DFT results

We ran LDA on perovskite SrZrO3 with 1 In for Zr and 1 interstitial H in 8 formula units (lowest arrangement found, stress-free, space group P1, pseudocubic axes a ≤ b ≤ c, single domain at 0 K and fixed strain) (remark: the same calculation in r2SCAN+rVV10 missed its lab check) and found that its min. principal dielectric constant (static) is 25.2, its middle eigenvalue of ε_static is 27.9 and its largest eigenvalue of the static dielectric tensor is 35.1.
When K_Sr–V_O co-doped perovskite SrHfO₃ (2 K_Sr and 1 V_O in 8 formula units) (most stable configuration found, fully relaxed, Pm symmetry, pseudocubic a ≤ b ≤ c, clamped single-domain values at 0 K) is calculated with LDA (remark: the same calculation in r2SCAN+rVV10 missed its lab check), the min. principal dielectric constant (static) is 24.1, the middle eigenvalue of ε_static is 26.0 and the largest eigenvalue of the static dielectric tensor is 29.0.
We ran LDA on a TiO₂/ZrO₂ superlattice (anatase structure, (100) orientation) (3 and 1 cation planes in turn, stress-free, space group P21/m, the ideal anatase cell's axes, single domain at 0 K and fixed strain) (remark: the same calculation in r2SCAN+rVV10 missed its lab check) and found that its min. principal dielectric constant (static) is 24.4, its middle eigenvalue of ε_static is 50.5 and its largest eigenvalue of the static dielectric tensor is 76.3.